Compound & Symmetry & Method & Remark & B/G & v_l [km/s] & Sound velocity v_T (shear mode) [km/s] & v_m [km/s] & Debye characteristic temperature [K] & κ_min [W/(m K)] \\
\hline
Cu₂₃Yb₆ & No. 225 & r2SCAN meta-GGA & metallic, and in good metals electrons carry most of the heat & 2.49 & 3.92 & 2.01 & 2.25 & 272 & 0.73 \\
HfTiC & Pmmn & r2SCAN meta-GGA & metallic, and in good metals electrons carry most of the heat & 1.58 & 5.57 & 3.27 & 3.62 & 439 & 1.1 \\
CoTeSe & P213 & r2SCAN meta-GGA & metallic, and in good metals electrons carry most of the heat & 1.48 & 4.33 & 2.58 & 2.86 & 317 & 0.73 \\
Ir₆CoCr & No. 123 & r2SCAN meta-GGA & metallic, and in good metals electrons carry most of the heat & 1.58 & 5.47 & 3.20 & 3.55 & 442 & 1.2 \\
SnAuSc₂ & No. 11 & r2SCAN meta-GGA & metallic, and in good metals electrons carry most of the heat & 2.22 & 4.27 & 2.27 & 2.53 & 269 & 0.62 \\
Zr₃Sc₁₃ & No. 38 & r2SCAN meta-GGA & metallic, and in good metals electrons carry most of the heat & 1.60 & 5.62 & 3.28 & 3.64 & 373 & 0.80 \\
SnCa₂S₃ & No. 71 & r2SCAN meta-GGA & - & 1.67 & 5.61 & 3.24 & 3.59 & 372 & 0.81 \\
Pd₂NdGe₂ & No. 139 & r2SCAN meta-GGA & metallic, and in good metals electrons carry most of the heat & 2.63 & 4.51 & 2.26 & 2.54 & 284 & 0.71 \\
copper(II) tantalate & No. 71 & r2SCAN meta-GGA & - & 1.80 & 6.60 & 3.73 & 4.15 & 542 & 1.5 \\
PtCu₂O₅ & No. 15 & r2SCAN meta-GGA & - & 2.47 & 5.87 & 3.01 & 3.37 & 462 & 1.4 \\
Ga₂Pd₆B & No. 225 & r2SCAN meta-GGA & metallic, and in good metals electrons carry most of the heat & 5.13 & 4.58 & 1.80 & 2.04 & 251 & 0.78 \\
Mg2V2O7 & P-1 & r2SCAN meta-GGA & - & 1.99 & 6.68 & 3.66 & 4.08 & 530 & 1.5 \\
Pt₂Ir₂La₃Ge₄ & No. 71 & r2SCAN meta-GGA & metallic, and in good metals electrons carry most of the heat & 2.51 & 4.27 & 2.18 & 2.44 & 264 & 0.63 \\
NiHf₂Ge₂ & No. 12 & r2SCAN meta-GGA & metallic, and in good metals electrons carry most of the heat & 1.96 & 4.87 & 2.68 & 2.99 & 351 & 0.88 \\
half-Heusler SnPtZr & - & r2SCAN meta-GGA & - & 2.08 & 4.81 & 2.61 & 2.91 & 311 & 0.72 \\
RuNi₄W & No. 65 & r2SCAN meta-GGA & metallic, and in good metals electrons carry most of the heat & 2.21 & 5.86 & 3.11 & 3.47 & 454 & 1.3 \\